Computed values

Compound, Case, Theory, Remark, Result
OH-terminated amorphous SiO2 (4.1 OH nm⁻²), "WCl5 adsorbed on a full inhibitor layer of (dimethylamino)trimethylsilane (bound by SiMe3(NMe2) + H* → SiC3H9* + C2H7N; 2.8 per nm²), less one molecule per cell,, 10 Pa gas pressure, 1.45 nm² cell", transition-state theory on optB88-vdW//r2SCAN+rVV10, not checked against measurements; one patch of a glass that a learned potential made; the slab has a lower form; with estimated vibrations, "log10 of the fractional coverage of physisorbed or chemisorbed intact molecules in equilibrium with the gas at 400 °C, not counting reactions -6.8"
clean TiN(100) surface, "TiCl4 adsorbed on a full inhibitor layer of aniline (bound by aniline → C6H6N* + ½ H2; 4.5 per nm²), 10 Pa gas pressure, 1.78 nm² cell", transition-state theory on rev-vdW-DF2//r2SCAN+rVV10, "not checked against measurements; its electronic state is in doubt; the adsorbed precursor has a lower state, perhaps behind a barrier; with estimated vibrations", "log10 of the fractional coverage of physisorbed or chemisorbed intact molecules in equilibrium with the gas at 250 °C, not counting reactions -9.4"
"NH2/NH-terminated amorphous Si3N4 (4.3 NH2/nm², 4.3 NH/nm²)", "MoCl5 adsorbed on a full inhibitor layer of 1,2-ethanedithiol (bound by ethanedithiol + NH2* → C2H5S2* + NH3; 3.4 per nm²), 10 Pa gas pressure, 1.16 nm² cell", transition-state theory on optB88-vdW//r2SCAN+rVV10, not checked against measurements; one patch of a glass that a learned potential made; the reference layer relaxed to a lower form; the slab has a lower form; with estimated vibrations, "log10 of the fractional coverage of physisorbed or chemisorbed intact molecules in equilibrium with the gas at 400 °C, not counting reactions -5.2"
clean ruthenium (0001) surface, "1,2-ethanedithiol adsorbed, 10 Pa gas pressure, 1.01 nm² cell", transition-state theory on rev-vdW-DF2//r2SCAN+rVV10, this method missed its lab check on desorption, "log10 of the fractional coverage of physisorbed or chemisorbed intact molecules in equilibrium with the gas at 250 °C, not counting reactions 0.0"
bare W(110), "dichlorobis(cyclopentadienyl)hafnium adsorbed on a full inhibitor layer of bis(dimethylamino)dimethylsilane (bound by SiMe2(NMe2)2 → SiC4H12N* + C2H6N*; 1.3 per nm²), 1.48 nm² cell, gas at 10 Pa", transition-state theory on optB88-vdW//r2SCAN+rVV10, "not checked against measurements; the inhibitors move aside, over an unknown barrier; with estimated vibrations", "log10 of the fractional coverage of physisorbed or chemisorbed intact molecules in equilibrium with the gas at 250 °C, not counting reactions -9.5"